formula  space group  case  method  result
LuSbI6  C2, monoclinic  -  HSE06+D3  lattice constant a 7.522 Å; lattice constant b 13.03 Å; lattice constant c 7.582 Å; density 5.000 g/cm³; mean distance to the nearest neighbour 2.987 Å; β of the conventional cell 108.9 °
lanthanum platinum arsenide LaPtAs  P63/mmc, hexagonal  aluminum on the arsenic site, on 1 of 12 sublattice sites  GGA-PBEsol  substitution energy 1.19 eV